Calculated properties

monoclinic MgAlSe2I in P2/m by DFT (PBEsol) -> Debye characteristic temperature from elastic data 225.9 K
rock-salt sodium bromide in Fm-3m by revPBE -> Debye characteristic temperature from elastic data 195.9 K; vs measured: Debye temperature 224 K (calorimetric, from low-temperature T^3 dependence)
Sn3Si5Ge8 in Cm, Cm order with 50% unlike pairs by GFN1-xTB (tight binding) -> Debye characteristic temperature from elastic data 305.4 K
hexagonal WN (tungsten mononitride) in P63/mmc by DFT-LDA -> Debye characteristic temperature from elastic data 433.0 K
epsilon-hafnium dihydride in I4/mmm by DFT (PBEsol) -> Debye characteristic temperature from elastic data 283.8 K
orthorhombic TaNbAl6 in Cmmm by DFT (PBEsol) -> Debye characteristic temperature from elastic data 572.8 K
marcasite-type iron diselenide by DFT-LDA -> Debye characteristic temperature from elastic data 498.8 K; vs measured: Debye temperature 366 K (calorimetric, near 0 K, from T^3 law)
marcasite ruthenium diphosphide by DFT (PBE) -> Debye characteristic temperature from elastic data 639.4 K
orthorhombic Sn2Si5Ge7 in Imm2, ordered Imm2 structure with 29% unlike-atom pairs by DFT (PBEsol) -> Debye characteristic temperature from elastic data 369.1 K
face-centered cubic cobalt by DFT (PBE) -> Debye characteristic temperature from elastic data 506.3 K; vs measured: Debye temperature 410 K (cubic)
SnGe9 in R3m by GFN1-xTB (tight binding) -> Debye characteristic temperature from elastic data 271.3 K
anti-NiAs-type niobium nitride by DFT (PBE) -> Debye characteristic temperature from elastic data 727.3 K; vs measured: NbN (phase not stated): Debye temperature 309 K